Calculated properties

rev-vdW-DF2//PBE0-D3(BJ) gives the gas-phase reaction Nb(CH3O)5 → Nb(CH3O)3(HCHO) + CH3OH (remark: the same calculation in ωB97M-V missed its lab check on main-group barriers) a single-step activation enthalpy at 298 K of 158.9 kJ/mol.
r2SCAN-D4//PBE0-D3(BJ) predicts that the gas-phase reaction Mo(OMe)6 + NH3 → Mo(NH2)(OMe)5 + MeOH (remark: not checked against measurements; the barrier from the reactants' complex may be much higher) has a single-step enthalpy barrier at 298 K from separated reactants of 74.3 kJ/mol.
r2SCAN-D4//PBE0-D3(BJ) gives the gas-phase reaction InH2(OH) → InH + H2O (remark: not checked against measurements) a single-step enthalpy barrier at 298 K of 170.8 kJ/mol.
r2SCAN-D4//ωB97X-D3(BJ) gives the gas-phase reaction Si(CH3)3(NHSi(CH3)3) + Si(OH)2(OSiH3)2 → Si(CH3)3(OSi(OH)(OSiH3)2) + Si(CH3)3(NH2) (second reactant: a molecular model of a geminal silanol; surface modeled: silica) (remark: not checked against measurements) a ΔH‡(298 K) relative to separated reactants on the singlet surface of 51.6 kJ/mol.
CCSD(T)//PBE0-D3(BJ) gives the gas-phase reaction AlMe2(NHEt) → AlHMe2 + HN=CHMe (remark: not checked against measurements; the saddle lies below the separated products) a single-step enthalpy barrier at 298 K of 150.1 kJ/mol.
ωB97M-V//ωB97X-D3(BJ) predicts that Pt(CH$_2$CHCH$_2$)$_2$ + N$_2$H$_4$ → Pt(CH$_2$CHCH$_2$)(NH$_2$NH) + CH$_3$CHCH$_2$ (gas-phase protonolysis) (remark: this method missed its lab check on activation energies) has a ΔH‡(298 K) relative to separated reactants on the singlet surface of 62.5 kJ/mol.
ωB97M-V//PBE0-D3(BJ) predicts that the gas-phase reaction Be(OtBu)2 → Be(OH)(OtBu) + Me2C=CH2 (remark: not checked against measurements) has a single-step enthalpy barrier at 298 K of 255.8 kJ/mol, a Δ‡G (one step, 298 K, 1 bar) of 252 kJ/mol, a Δ‡G (one step, 500 K, 1 bar) of 250 kJ/mol and a Δ‡G (one step, 700 K, 1 bar) of 247 kJ/mol.
r2SCAN-D4//ωB97X-D3(BJ) predicts that the gas-phase ligand exchange Ru(C2H5)Cp(CO)2 + SiH2Cl2 → RuHCp(CO)2 + SiHCl2CH2CH3 (remark: not checked against measurements; part of the path wasn't followed, so the barrier may be higher) has a ΔH‡(298 K) relative to separated reactants on the singlet surface of 168.1 kJ/mol.
r2SCAN-D4//ωB97X-D3(BJ) predicts that the gas-phase oxidative addition Rh(EtCp) + NH3 → RhH(EtCp)(NH2) (remark: the same calculation in ωB97M-V missed its lab check on activation energies) has a ΔH‡ (298 K, triplet path, vs. separated reactants) of -34.6 kJ/mol.
ωB97M-V//PBE0-D3(BJ) gives the gas-phase reaction OsCp2 + HF → OsCpF + CpH (remark: not checked against measurements; the saddle lies below the separated products; the barrier from the reactants' complex may be much higher) a single-step enthalpy barrier at 298 K from separated reactants of 200.1 kJ/mol, a ΔG‡ (298 K, 1 bar), one step, relative to separated reactants of 235 kJ/mol, a ΔG‡ (500 K, 1 bar), one step, relative to separated reactants of 259 kJ/mol and a ΔG‡ (700 K, 1 bar), one step, relative to separated reactants of 283 kJ/mol.
PBE0-D3(BJ) predicts that the gas-phase reaction W(OMe)5 → WH(OMe)4 + HCHO (remark: not checked against measurements; the saddle lies below the separated products; the functionals disagree widely) has a single-step enthalpy barrier at 298 K of 177.7 kJ/mol and a ΔS‡ (298 K, 1 bar), one step of -25 J/(mol K).
ωB97M-V//ωB97X-D3(BJ) predicts that the gas-phase reaction CH3CH2OH + Si(OH)(OSiH3)3 → H2O + Si(OSiH3)3(OCH2CH3) (second reactant: a molecular model of a lone silanol; surface modeled: silica) (remark: not checked against measurements) has a ΔH‡(298 K) relative to separated reactants on the singlet surface of 67.3 kJ/mol.